bare Ge(001)-2×1 surface, reaction GeH4(g) → GeH3* + H* (dissociative adsorption) at the two atoms of one dimer (bare Ge and bare Ge), 2.56 nm² supercell | r2SCAN+rVV10 | transition-state interatomic distance of the Ge–Ge bond made in the reaction 2.88 Å | d(H–Ge) at the TS (bond formed) 1.69 Å | TS bond length of the Ge–H bond that is cleaved 1.83 Å | lower bound on the TS imaginary frequency 302 cm⁻¹
otherwise H-covered Si(001)-2×1 with rebonded SB steps, reaction GeH4(g) → GeH3* + H* (dissociative adsorption; GeH3 goes to the Ge atom and H to the Si atom) at two neighbouring rebonded atoms at a step's foot (bare Si and bare Ge), 4.73 nm² cell | r2SCAN+rVV10 | transition-state interatomic distance of the Ge–Ge bond made in the reaction 3.27 Å | d(H–Si) at the TS (bond formed) 1.74 Å | TS bond length of the Ge–H bond that is cleaved 1.70 Å | lower bound on the TS imaginary frequency 62 cm⁻¹